Calculated properties

According to HSE06, the (0 0 1) facet of W-Pt-Ni compound WPt2Ni2 (space group C2/m, monoclinic) (thickness t = 8.6 Å) (remark: doubtful: it includes the strain energy of another functional's geometry) has a surface energy γ of 2.60 J m-2.
At the LDA level, the (10-10) facet of titanium nitride Ti3N (space group R-3c, rhombohedral) (thickness t = 7.3 Å) shows a work function Φ of 3.15 eV.
According to MS-PBEl, a two-dimensional (2D) nanosheet of sodium zirconium chloride Na2ZrCl6 (space group R-3, rhombohedral) (4-layer-thick film) (remark: doubtful) has an electron band mass of 2.85 m_0.
At the HISS level, the Au-Cu compound Au3Cu (space group Pm-3m, cubic) shows a near-Fermi-level density of states (DOS, window half-width ≈ 0.4 eV) of 0.232 states/eV per atom.